Computed values

We ran r²SCAN on NiCuAl3 (P-3m1) and found that its bulk modulus B0 is 132 GPa. When AgIn3Sb2Te2 (P-4m2) (temperature: 300) is calculated with r2SCAN+rVV10 (remark: without scattering by electrons), the LTC in the direction of easiest heat flow at 300 K from the phonon Boltzmann equation at the r2SCAN level is 2.94 W/m-K, the average lattice thermal conductivity κL at 300 K without isotope scattering (Boltzmann transport equation, r2SCAN) is 2.55 W/m-K, the κL along a at 300 K (BTE, r2SCAN) is 2.94 W/m-K, the lattice contribution to the thermal conductivity along b at 300 K (Boltzmann transport, r2SCAN meta-GGA) is 2.94 W/m-K and the κph ∥ c (300 K, BTE, r2SCAN) is 1.74 W/m-K. We ran GGA-PBEsol on Ta4CN3 (P-3m1) and found that its rigidity modulus is 222 GPa and its Young modulus is 551 GPa. We ran r²SCAN on Ti2NiB2 (Cmmm) and found that its bulk modulus B0 is 214 GPa. When Sc2GaN3 (Cmc21) is calculated with at 0 K, r2SCAN, the maximum clamped Pockels coefficient r^S is 3.92 pm/V, the maximum clamped n³r/ε (ε along the applied field) is 2.03 pm/V and the clamped n³r along the optimal direction is 72.5 pm/V. When the PrRu4B4(100) surface (P42/n) is calculated with r²SCAN, the E_vac − EF is 3.35 eV. We ran phonons alone in r2SCAN, at 300 K on Zr3BeSiB4 (P-6) (spin-orbit: if heavy) and found that its resistivity due to phonon scattering at 300 K, calculated with the r2SCAN functional and any correction for spin-orbit interaction is 12.74 μΩ cm and its conduction-electron mean free path at 300 K calculated with r2SCAN plus any correction for spin-orbit interaction is 28.5 nm. When InAs (F-43m) is measured, the cohesive energy is 3.1 eV per atom (298 K). When InAs (sphalerite, F-43m) is measured, the density is 5.66 g/cm³. When InAs (Pa-3) is calculated with r2SCAN+rVV10, the calculated density is 6.13 g cm⁻³, the cohesive energy Ec is 3.11 eV per atom and the total DOS at the Fermi energy is 0.005 per eV per atom.